DFT results

r²SCAN predicts that Mg3In2Sn6 (space group P-1) has a volume of 26 Å³/atom.

r2SCAN+rVV10 predicts that Cs3TbBi2Te6 (space group C2/m) (remark: 4f levels left out) has an energy above hull of 4 meV/atom, a density of 6.02 g/cm³ and a formation energy with spin-orbit coupling of -1.005 eV/atom.

r²SCAN predicts that Cs2AlU3O12 (space group R-3m) has an interband ε2 (3 eV) of 1.4 and an interband ε2 (5 eV) of 2.2.

r²SCAN predicts that BaAg4 (space group Fmmm) has a density of 7.57 g/cm³.